Q: What does rev-vdW-DF2 give for SiCl<sub>4</sub> adsorbed on a CoSi(100) surface terminated by cobalt and silicon and already carrying 1.9 cyclopentadienyl ligands per square nanometer (surface cell area 1.56 nm²)?
A: The d(Cl_ads–Co_surf), shortest is 2.44 Å and the longest intra-adsorbate Cl-Si bond length is 2.08 Å.